Simulation summary

At the r²SCAN+rVV10 level, a Cs2Mo3As3(21-30) slab [P-6m2] (outermost layer As (out of CsAs2), subsurface As (out of CsMoAs), Mo (out of CsMo), Mo (out of MoAs) and As and, on the other side, outermost layer As, subsurface As (out of MoAs), Cs (out of CsMo), Mo, CsMo (out of CsMoAs), Cs, CsAs (out of CsAs2) and Mo) shows a mean surface energy of 0.61 J/m² and a mean tensile surface stress averaged over directions of 0.2 N/m.
According to r²SCAN+rVV10, a Cu2HgSiTe3S(110) slab [Cm] (outermost layer half a layer of Hg, subsurface Te) has a mean surface energy of 0.48 J/m² and a mean tensile surface stress averaged over directions of 0.2 N/m.
At the r²SCAN+rVV10 level, an In2SbP(001) slab [P-4m2] (outermost layer half a layer of In, subsurface P and, on the other side, outermost layer half a layer of In, subsurface Sb) shows a mean surface energy of 0.82 J/m² and a mean tensile surface stress averaged over directions of 0.2 N/m.
According to r²SCAN+rVV10, a Sr4SnSe5(100) slab [I4] (outermost layer SnSe, subsurface SrSe and, on the other side, outermost layer SrSe, subsurface SrSe, SrSe and SrSe) has a mean surface energy of 0.58 J/m², an empty surface states below conduction bottom of 0.17 eV and a mean tensile surface stress averaged over directions of 0.4 N/m.